r2SCAN on HSE06 geometries predicts that a Be substitutional (BeSi) in diamond cubic Si (charge -1, spin 1/2, about Cs symmetry, nucleus: Si with 4 Si at 2.36 to 2.37 Å, 3.91 Å from the atom with the most spin, mean of 2 alike) (remark: probably depends on the cell's size; the isotropic part lacks core polarization) has a ²⁹Si a_iso of -9.57 MHz and an anisotropic ²⁹Si hyperfine constant b (A∥ = a + 2b) of -3.79 MHz.
r2SCAN meta-GGA gives Sc on Si's site in 4H-SiC [P63mc] (4H polytype, charge -1, on the Si site with 4 C at 1.88 to 1.89 Å) a q_Bader(C) averaged over 4 atoms 2.1 Å from the defect center of -2.65 e, a net Bader charge of one carbon atom located 3.0 Å from the centre of the defect of -2.72 e, a q_Bader(Si) averaged over 9 atoms 3.1 Å from the defect center of 2.75 e and a net Bader charge of one silicon atom located 3.2 Å from the centre of the defect of 2.73 e.
HSE06 hybrid DFT predicts that Mg on Al's site next to Mg on Al's site in theta-Al2O3 [C2/m] (in its lowest form at each charge) (remark: its two charges lie on unlike sites or axes; not checked against measurements) has a transition level ε(+1/0) measured from the VBM of 0.52 eV, a dε(+1/0)/dP, referenced to the VBM of -9 meV/GPa and a pressure coefficient of the depth of the (+1/0) charge transition level below the conduction band edge of 54 meV/GPa.
rev-vdW-DF2 predicts that the band of the symmetric Pt-C stretch of CH3 bonded to Pt (one mode per cell) at the reacting site after the step Pt(MeCp)Me3 → C9H15Pt* + H* (Pt(MeCp)Me3 dissociates at a C-H bond of the ring's methyl) on bare Ru(0001) (1.0 nm² cell) (remark: such values missed their lab check in r2SCAN+rVV10; the product may have lower forms) has a harmonic normal-mode frequency of 555 1/cm.
PBEsol on HSE06 geometries gives a Cd-on-Si substitution (CdSi) in zinc-blende Si0.5Ge0.5 [F-43m, cubic] (an ordered alloy, charge -1, spin 1/2, about Cs symmetry, nucleus: Ge with 3 Si at 2.37 to 2.38 Å and 1 Cd at 2.63 Å, with the most spin) (remark: sensitive to the k-mesh; the isotropic part lacks core polarization) a ⁷³Ge isotropic HF parameter a of -21.4 MHz and a ⁷³Ge axial hyperfine parameter b (defined by A∥ = a + 2b) of -10.8 MHz.
LAK on r2SCAN geometries predicts that an O atom (bonded to 1 In and 2 Ga at 1.84 to 2.14 Å) in amorphous mixed oxide of indium, gallium and zinc in the atomic proportions 1:3:6 (sample 6, generated by quenching, no defect introduced) (remark: such values missed their lab check; a learned potential made the glass) has a ¹⁷O QCC (C_Q) of 4.84 MHz.
r2SCAN molecular dynamics predicts that the recoil ejection of SiCl from the surface of NH2- and NH-bearing amorphous Si3N4 in reconstructed form, with HCl added at 0.9 per nm² (center-of-mass impulse on SiCl along the outward normal, with its Si atom 2.31 Å below the highest atom and 3 Si-N bonds to the substrate, cell area 1.16 nm², T = 0 K) (remark: not checked against measurements; a learned potential made the glass; it's so stretched that it may come apart) has an estimated outward translational kinetic energy of emitted SiCl far from the surface, given a recoil of 33.77 eV of 14.16 eV.
optB86b-vdW gives a bilayer of GaSe-type Ga2SSe (Se-Ga-Ga-S from the bottom) on PtSe2 in AbC AccA stacking (anion positions in capital letters, lowest plane first, strained to remove the lattice mismatch) (remark: not checked against measurements) an E_VBM − E_vac (top side) of -5.660 eV and an E_CBM w.r.t. the vacuum above the top surface of -4.474 eV.